crystal; case; method; remark; initial-state O 1s binding-energy shift (relative to its element's mean in the defect-free film) [eV]; initial-state O 1s binding-energy shift (relative to the same atom without the defect) [eV]
amorphous In-Ga-Zn oxide (In:Ga:Zn = 1:4:1); "O atom (bonded to 4 Ga; 3.48 Å from the defect) at interstitial H (charge +1; as a hydroxyl; nearest metals Ga at 2.5 Å, Ga at 2.5 Å, Ga at 2.8 Å, Ga at 2.8 Å and In at 3.0 Å)"; r2SCAN meta-GGA; "not checked against measurements; a learned potential made the glass; without the cell's charged background, about 0.2 eV higher per unit of positive charge; with the core hole its sign may differ"; 0.35; 0.05